Within rigid-ion Morse (force field), SnGeTi2O8 [Pmmm] (remark: doubtful: the cell and its end members may not have kept one structure) is found to have a formation energy referenced to the Pmmm phases of GeTiO$_{4}$ and SnTiO$_{4}$ of 9.221 meV atom⁻¹.